Compound & Symmetry & Case & Theory & Result \\
\hline
Ni3Hg2Ga & P4/mmm & +1.5% uniaxial strain along [110] & PET-OMat-S (machine-learned potential) & total energy per atom referenced to zero strain 1.026 meV atom⁻¹; σ_uniaxial (tensile > 0) 1.518 GPa \\
Cd2HfTiO6 & R3 & +2% biaxial strain in the (0001) plane, other dimensions held & PET-OMat-S (machine-learned potential) & total energy per atom referenced to zero strain 12.11 meV atom⁻¹; mean in-plane normal stress in the tension-positive convention 7.409 GPa \\